Q: What does HSE06 on r2SCAN+rVV10 geometries give for 2H-MoS2 (P63/mmc) with Ti on 4.17% of the Mo sites (7.7×10²⁰ cm⁻³) (bulk layered crystal, periodic array of neutral dopants, at the undoped r2SCAN+rVV10 lattice, no spin-orbit coupling) (remark: not checked against measurements)?
A: The shift of the conduction band minimum on doping, referenced to the host atomic cores is 0.058 eV, the retained spectral weight at the conduction band minimum (CBM) is 96 % and the proportion of the CBM wavefunction residing on Ti is 0.5 %.

Q: What does TASK on r2SCAN geometries give for hexagonal SiC (4H, P6₃mc) containing 7.6×10²⁰ Tl atoms/cm³ in place of 1.56% of the Si atoms (periodic array of neutral dopants, site beside 4 C (hexagonal), at the undoped r2SCAN lattice, site symmetry 3m, no spin-orbit coupling) (remark: not checked against measurements; another form is close in energy, and other methods may prefer it; its carriers are neither clearly free nor bound)?
A: The shift of the conduction band minimum on doping, referenced to the host atomic cores is 0.068 eV, the retained spectral weight at the conduction band minimum (CBM) is 97 %, the proportion of the CBM wavefunction residing on Tl is 0.9 % and the conduction band edge spin splitting (minority minus majority) is 0.005 eV.

Task: estimate the HSE06 on r2SCAN geometries result for BP (F-43m) with Cd on 3.12% of the B sites (1.3×10²¹ cm⁻³) (periodic array of neutral dopants, at the undoped r2SCAN lattice, no spin-orbit coupling) (remark: not checked against measurements; its carriers are neither clearly free nor bound).
Answer: shift of the conduction band minimum on doping, referenced to the host atomic cores 0.068 eV, retained spectral weight at the conduction band minimum (CBM) 93 % and proportion of the CBM wavefunction residing on Cd 2.2 %

Q: What does LAK on r2SCAN geometries give for bulk BP (F-43m) in which Mg substitutes for 6.25% of the B (N_Mg = 2.7×10²¹ cm⁻³) (periodic array of neutral dopants, at the undoped r2SCAN lattice, no spin-orbit coupling) (remark: not checked against measurements; its carriers are neither clearly free nor bound)?
A: The shift of the conduction band minimum on doping, referenced to the host atomic cores is 0.186 eV, the retained spectral weight at the conduction band minimum (CBM) is 89 % and the proportion of the CBM wavefunction residing on Mg is 1.7 %.